According to PBE, Al substituting for Ti in MgB2TiO6 in R-3 (1 in 4) has a total spin moment m_s of the cell of 0.997 Bohr magnetons and a max. atomic spin moment m_s of 0.067 Bohr magnetons.
According to PW91, a neutral Ge vacancy (site 1 of 4) in Si3CGe2 in P3m1 (simulation box of 36 atoms) has a total spin moment m_s of the cell of 0.013 Bohr magnetons and a max. atomic spin moment m_s of 0.001 Bohr magnetons.
According to r²SCAN, a neutral F interstitial in magnesium cadmium zinc oxide Mg2CdZnO4 in P4/mmm (simulation box of 32 atoms) (remark: doubtful) has a total spin moment m_s of the cell of 0.360 Bohr magnetons and a max. atomic spin moment m_s of 0.150 Bohr magnetons.
At the HSE06@PBE level, a Nb-on-Hf substitution (site 1 of 2) in Hf2GeSiO8 in I-4 (1 in every 4 substituted) (remark: doubtful) shows a total spin moment m_s of the cell of 1 Bohr magnetons.